{"formula": "spinel ZnIn2O4", "sg": "Fd-3m", "xc": "r²SCAN", "depth of the self-trapped hole's level [eV]": 0.83, "hole self-trapping energy [eV]": 0.197}
{"formula": "Ba2 Hf3 O8", "sg": "C2/m", "xc": "r²SCAN", "depth of the self-trapped hole's level [eV]": 2.20, "hole self-trapping energy [eV]": 0.816}
{"formula": "O6 Si2 Zr1", "sg": "C2/c", "xc": "r²SCAN", "depth of the self-trapped hole's level [eV]": 2.42, "hole self-trapping energy [eV]": 0.85}
{"formula": "inverse spinel dizinc stannate", "sg": "Imma", "xc": "r²SCAN", "depth of the self-trapped hole's level [eV]": 0.95, "hole self-trapping energy [eV]": 0.284}